* monoclinic BeGa2I4 (No. 4): r2SCAN magnetization M 0.00 μ_B/atom
* hexagonal Th2AgSi3 (No. 187): PBEsol magnetization M 0.00 μ_B/atom
* trigonal Tl2Ga2Sb2O7 (No. 164): r2SCAN magnetization M 0.00 μ_B/atom
* L12 YPt3: PBEsol magnetization M 0.00 μ_B/atom
* trigonal Mg2ZnAs2 (No. 156): r2SCAN magnetization M 0.00 μ_B/atom
* tetragonal BaLaGaO4 (No. 107): r2SCAN magnetization M 0.00 μ_B/atom
* orthorhombic La4AuO4I3 (No. 38): rev-vdW-DF2 magnetization M 0.00 μ_B/atom
* trigonal Mo3SiP5 (No. 157): r2SCAN magnetization M 0.00 μ_B/atom
* monoclinic IrIBr2 (No. 12): r2SCAN+rVV10 magnetization M 0.00 μ_B/atom
* Li2FeO3 (Immm): r2SCAN+U magnetization M 0.00 μ_B/atom
* hexagonal La2Cu (No. 194): PBEsol magnetization M 0.00 μ_B/atom
* AlB2-type TiB2 (P6/mmm): r2SCAN magnetization M 0.00 μ_B/atom